We ran DFT-r2SCAN on a (010)-oriented surface of La3Au4Sn2 intermetallic [C2/m] (t_film = 7.0 Å) and found that its density of states within about 0.2 eV of the Fermi energy is 0.482 states/eV per atom.
We ran DFT-HSE06 on a (001) film of Mg5In2Sn2 (about 12 Å thick (on the ordered crystal's own axes), with Al for the outermost In) (remark: doubtful) and found that its density of states within about 0.2 eV of the Fermi energy is 0.322 states/eV per atom.
We ran HISS on the (100) surface of TaNiP [Pnma] (9.1 Å film) and found that its density of states within about 0.2 eV of the Fermi energy is 0.350 states/eV per atom.
We ran HSE12s on RuPt5Pd4 intermetallic [P4/mmm] and found that its density of states within about 0.2 eV of the Fermi energy is 1.122 states/eV per atom.
When a (100)-oriented surface of Sr2Pd2Ag intermetallic [P4/mbm] (t_film = 18.5 Å) is calculated with DFT-r2SCAN, the density of states within about 0.2 eV of the Fermi energy is 0.423 states/eV per atom.
We ran HISS+SOC on SrMg2Sn2 intermetallic [P4/nmm] and found that its density of states within about 0.2 eV of the Fermi energy is 0.117 states/eV per atom.
We ran DFT-PBEsol on a (110)-oriented surface of NbMo intermetallic [Pm-3m] (t_film = 9.0 Å) and found that its density of states within about 0.2 eV of the Fermi energy is 0.870 states/eV per atom.
When a (010)-oriented surface of YNiAl3 intermetallic [Pnma] (t_film = 8.0 Å) is calculated with rev-vdW-DF2, the density of states within about 0.2 eV of the Fermi energy is 0.590 states/eV per atom.
When a (101)-oriented surface of Y5GaAl4 intermetallic [P4/mmm] (t_film = 10.5 Å) is calculated with HISS, the density of states within about 0.2 eV of the Fermi energy is 0.411 states/eV per atom.
We ran DFT-HSE06 on tungsten boride (W4B3) [C2/m] and found that its density of states within about 0.2 eV of the Fermi energy is 0.373 states/eV per atom.
When a (10-10) film of TiCu2 intermetallic (thickness ~7 Å, Ag replacing the outermost Cu atoms) is calculated with MS1, the density of states within about 0.2 eV of the Fermi energy is 0.922 states/eV per atom.
When the (001) surface of ScGe2 [Cmcm] (7.6 Å film) is calculated with DFT-HSE06, the density of states within about 0.2 eV of the Fermi energy is 0.413 states/eV per atom.
We ran BEEF-vdW on Pd2Bi intermetallic [P-62m] and found that its density of states within about 0.2 eV of the Fermi energy is 0.566 states/eV per atom.
When a (100)-oriented surface of Y8Al intermetallic [I4/mmm] (t_film = 10.4 Å) is calculated with SCAN+rVV10, the density of states within about 0.2 eV of the Fermi energy is 1.559 states/eV per atom.
We ran DFT-PBEsol on a (101)-oriented surface of V4W3 intermetallic [I4/mmm] (t_film = 9.1 Å) and found that its density of states within about 0.2 eV of the Fermi energy is 1.062 states/eV per atom.
We ran PBEsol+SOC on Fe2PdNi2 intermetallic [P4/mbm] and found that its density of states within about 0.2 eV of the Fermi energy is 0.733 states/eV per atom, its maximum atom-resolved spin moment is 2.792 μB and its maximum absolute m_orb over all atomic sites is 0.056 μB.
When a (100)-oriented surface of WRuNi2 intermetallic [I-4m2] (t_film = 7.4 Å) is calculated with DFT (LDA), the density of states within about 0.2 eV of the Fermi energy is 1.124 states/eV per atom.
We ran SOGGA on the (100) surface of CaRh2Ge2 [P4/nmm] (6.3 Å film) and found that its density of states within about 0.2 eV of the Fermi energy is 0.540 states/eV per atom.
We ran DFT-r2SCAN on CoCuAl5 [R3m] and found that its density of states within about 0.2 eV of the Fermi energy is 0.353 states/eV per atom, its DOS spin polarization near EF is -18.94 % and its maximum atom-resolved spin moment is 1.084 μB.
We ran BEEF-vdW on a (010)-oriented surface of copper nickel tin antimonide (CuNi3Sn2Sb) [Cm] (t_film = 4.0 Å) and found that its density of states within about 0.2 eV of the Fermi energy is 0.881 states/eV per atom.
We ran DFT-r2SCAN on a (010)-oriented surface of Ag5Cu intermetallic [Cm] (t_film = 4.2 Å) (remark: doubtful) and found that its density of states within about 0.2 eV of the Fermi energy is 0.227 states/eV per atom.
We ran DFT-PBEsol on a (100) film of CaScTaIr2 (about 9 Å thick) and found that its density of states within about 0.2 eV of the Fermi energy is 0.864 states/eV per atom.
We ran r²SCAN+D3(BJ) on the Ba4AsP(101) surface [P4/mmm] (t_film = 4.4 Å) and found that its density of states within about 0.2 eV of the Fermi energy is 1.857 states/eV per atom.
When SrNiAgGe [P4/nmm] is calculated with DFT (LDA), the density of states within about 0.2 eV of the Fermi energy is 0.640 states/eV per atom.
We ran DFT (LDA) on a (100)-oriented surface of yttrium nickel germanide (YNiGe2) [Cmcm] (t_film = 6.1 Å) and found that its density of states within about 0.2 eV of the Fermi energy is 0.917 states/eV per atom.
When a (11-20)-oriented surface of YScPd4Sn2 intermetallic [R-3m] (t_film = 6.9 Å) is calculated with DFT-r2SCAN, the density of states within about 0.2 eV of the Fermi energy is 0.436 states/eV per atom.
We ran r²SCAN+SOC on a (110)-oriented surface of Zr2NbBi intermetallic [P4/mmm] (t_film = 12.9 Å) and found that its density of states within about 0.2 eV of the Fermi energy is 0.732 states/eV per atom.
When MoCr8 intermetallic [I4/mmm] is calculated with DFT-HSE06, the density of states within about 0.2 eV of the Fermi energy is 0.423 states/eV per atom.
We ran DFT (LDA) on a (11-20)-oriented surface of zirconium nitride (Zr3N2) [R3m] (t_film = 8.0 Å) and found that its density of states within about 0.2 eV of the Fermi energy is 0.806 states/eV per atom.
We ran DFT-r2SCAN on the GaSc4GeC2(11-20) surface [P-6m2] (t_film = 6.5 Å) (remark: doubtful) and found that its density of states within about 0.2 eV of the Fermi energy is 0.372 states/eV per atom.
When a (100)-oriented surface of Pd4Au7 intermetallic [P-1] (t_film = 9.6 Å) is calculated with DFT-PBEsol, the density of states within about 0.2 eV of the Fermi energy is 0.489 states/eV per atom.
When the (010) surface of La5IrGa2 [Pbam] (6.0 Å film) is calculated with r²SCAN+SOC, the density of states within about 0.2 eV of the Fermi energy is 0.965 states/eV per atom.